Our DFT code (r2SCAN) gives GaAs grown at 1000 °C with anion share 0.5, incorporating 40% GaP and 10^17.9 beryllium atoms per cm³ a log10 of the hole concentration in cm⁻³ of 17.83, an acceptor level measured from the valence-band edge of 0.0278 eV and a chemical-potential supersaturation of -1.25 eV.

VASP (PBEsol) predicts that GaP–GaAs alloy (40% GaAs) doped with Mg to 10^18.8 cm⁻³, grown at 1000 °C, anion share 0.77 and a hydrogen partial pressure of 10^−4 bar, with a post-growth anneal at 600 °C has a log10 of the hole concentration in cm⁻³ of 18.80, a log10 of the solid solubility limit in atoms/cm³ of 19.65 and a chemical-potential supersaturation of -0.319 eV.

r2SCAN+rVV10 gives Pb2TeO5 (C2/c) an enthalpy of formation of -1.3 eV per atom.

r2SCAN meta-GGA gives Ru: the Ru(0001) surface with 2 Cl and 1 Cu added, and 1 Ru removed, structure d6b7ed an E − E_initial of -0.28 eV.

r2SCAN meta-GGA gives sulvanite-type copper tantalum telluride an enthalpy of formation of -0.3 eV per atom.

DFT (PBE) gives TcY2 (I4/mcm) a calculated energy band gap of 0.0 eV.

HSE06 hybrid DFT predicts that LaInTe2 (R-3m) has a calculated energy band gap of 0.6 eV.

r2SCAN+rVV10 with independent particles and HSE06's gap, at 589 nm predicts that vacancy-ordered double perovskite cesium hexabromostannate(IV) (Fm-3m) (gap: HSE06, wavelength: 589, thickness: 500) has a sub-direct-gap refractive index n(589 nm) of 1.96 and a birefringence Δn at 589 nm for a photon energy below the direct gap of 0.000.

r2SCAN ΔSCF with a full core hole predicts that the HO–Si(O)(O)–O–Si–Cl surface dimer under +1% strain has a Si 2p core-level shift of the right atom of 1.73 eV.

r2SCAN meta-GGA predicts that TaO5As (Pnma) has a density of 5.05 g/cm³, a formation energy with respect to competing phases of -50 meV atom⁻¹ and a crystal binding energy relative to isolated atoms of 5.79 eV per atom.

DFT (PBEsol) gives IrLaSi3 (I4mm) a magnetic moment per atom of 0.0 μ_B/atom.

r2SCAN meta-GGA predicts that NiNpBN (P4/nmm) has a volume of 12 Å3/atom.